Simulation summary

monoclinic Ga3SnZn in P21/m, No. 11 / DFT (r2SCAN) / product of resistivity and electron mean free path along the least favourable axis 17.7 ×10⁻¹⁶ Ω m²
orthorhombic Fe6Ni5Pd in Cmmm, No. 65 / DFT (r2SCAN) / product of resistivity and electron mean free path along the least favourable axis 9.91 ×10⁻¹⁶ Ω m² / spin polarization P of the electric current 52 %
tetragonal Ga2Sn2Sr in I4/mmm, No. 139 / DFT (r2SCAN) / product of resistivity and electron mean free path along the least favourable axis 66.2 ×10⁻¹⁶ Ω m²
SrRhZnGa in R3m / DFT (r2SCAN) / product of resistivity and electron mean free path along the least favourable axis 37.6 ×10⁻¹⁶ Ω m²
tetragonal AuCu2Zn2 in P4/mbm, No. 127 / DFT (r2SCAN) / product of resistivity and electron mean free path along the least favourable axis 12.5 ×10⁻¹⁶ Ω m²
BaMg2AgSi in I4mm / DFT (r2SCAN) / product of resistivity and electron mean free path along the least favourable axis 20.0 ×10⁻¹⁶ Ω m²
orthorhombic CoCr5V6 in Immm, No. 71 / DFT (r2SCAN) / product of resistivity and electron mean free path along the least favourable axis 13.1 ×10⁻¹⁶ Ω m² / spin polarization P of the electric current -31 %
orthorhombic B6FeY2 in Pbam, No. 55 / DFT (r2SCAN) / product of resistivity and electron mean free path along the least favourable axis 84.7 ×10⁻¹⁶ Ω m²